Computed values

r²SCAN run on tetragonal GeSiCSn [P-4m2, No. 115] finished: mean density of states in a window of roughly ±0.2 eV centred on EF = 0.207 states/eV per atom